First-principles data

| Compound | Symmetry | System | experiment | Functional | Remark | Static k value |
|---|---|---|---|---|---|---|
| CdZn3S3Se | R3m | - | - | DFT (r2SCAN) | - | 9.0 |
| monoclinic HgK2SiS3Se | Cm, No. 8 | - | - | DFT-PBEsol | - | 10.6 |
| Th2NAsO | P3m1 | +1.5% biaxial strain in the (0001) plane | - | DFT-PBEsol | doubtful | 26.6 |
| rhombohedral LaSrAsS | R3m, No. 160 | +5.4% shear, axes [11-20] and [0001] | - | DFT (r2SCAN) | - | 20.6 |
| hexagonal InScS2 | P63/mmc, No. 194 | - | - | DFT-PBEsol | doubtful | 41.1 |
| trigonal GaIn2Na3O6 | P-31m, No. 162 | [0001] axis strained uniaxially by +2% | - | DFT (r2SCAN) | - | 12.1 |
| yttrium orthoaluminate perovskite | - | at 6 GPa | YAlO3 (orthorhombic, Pnma) at ambient pressure: static permittivity = 16 (at 1 MHz) | DFT-PBEsol | - | 15.9 |
| cubic SnAg3KSe4 | P-43m, No. 215 | - | - | DFT (r2SCAN) | - | 8.8 |
| triclinic Bi4O7 | P-1, No. 2 | (001)-plane biaxial strain: +2% | - | DFT-PBEsol | doubtful | 40.8 |
| BaMg2AsBi | P3m1 | - | - | DFT-PBEsol | doubtful | 18.7 |
| orthorhombic zirconium germanate | Cmmm, No. 65 | (001)-plane biaxial strain: +1.5% | - | DFT (r2SCAN) | - | 24.9 |
| triclinic Cd2Mg2Se3S | P1, No. 1 | - | - | DFT-PBEsol | doubtful | 12.0 |
| Ca2GeO4 | Ama2 | - | - | DFT-PBEsol | - | 15.6 |
| LiSr2AuO4 | P4/mmm | - | - | DFT-PBEsol | - | 13.4 |
| orthorhombic AlZn2NO2 | Cmc21, No. 36 | - | - | DFT-PBEsol | - | 9.5 |
| tetragonal ScSi2TaO8 | I-4m2, No. 119 | - | - | DFT-PBEsol | - | 13.7 |
| monoclinic La4Se3SCl4 | Pm, No. 6 | (001)-plane biaxial strain: +2.4% | - | DFT-PBEsol | doubtful | 21.7 |
| tetragonal AlCd2AgSe4 | I-42m, No. 121 | - | - | DFT-PBEsol | doubtful | 10.7 |
| pyrite platinum pernitride | - | - | - | DFT-PBEsol | - | 19.4 |
| triclinic AlPS2TeSe | P1, No. 1 | - | - | DFT (r2SCAN) | - | 8.2 |
| monoclinic BiAsTe3 | P21/m, No. 11 | - | - | DFT-PBEsol | doubtful | 81.2 |
| orthorhombic SnCa3F2 | Cmcm, No. 63 | (001)-plane biaxial strain: +0.8% | - | DFT (r2SCAN) | - | 21.9 |
| orthorhombic TaPb2ScO6 | Amm2, No. 38 | - | PbSc0.5Ta0.5O3 (alloy): static permittivity = 2000 (ceramic, 313 K, at 1 kHz, under 4 V/um bias) | DFT-PBEsol | - | 52.9 |
| tetragonal Cs2TeCl4I2 | I4/m, No. 87 | - | - | DFT (r2SCAN) | - | 8.5 |
| rhombohedral silver hexafluoroantimonate | R-3, No. 148 | - | - | DFT (r2SCAN) | doubtful: it relaxed to a cell whose proportions differ from the given one's by over 8% | 4.7 |
| tetragonal rubidium hexabromostannate | I4/m, No. 87 | - | - | DFT (r2SCAN) | - | 7.0 |
| Ruddlesden-Popper Ba2ZrO4 | I4/mmm | at 12 GPa | - | DFT-PBEsol | - | 30.4 |
| LiCu2VSe3S | Cm | - | - | DFT (LDA) | doubtful | 7.5 |
| monoclinic lithium triniobate | Cm, No. 8 | at 2 GPa | LiNb3O8 (P21/c) at ambient pressure: static permittivity = 34 (ceramic, at microwave frequency) | DFT-PBEsol | - | 28.0 |
| SrO2 | Cmcm | +0.75% uniaxial strain along [001] | - | r2SCAN+D3(BJ) | - | 6.5 |
| Cs3RbSr2Ca2As4 | Fmm2 | - | - | DFT-PBEsol | doubtful | 14.0 |
| monoclinic Zn3Mg3GeO8 | C2/m, No. 12 | - | - | r2SCAN+D3(BJ) | - | 11.7 |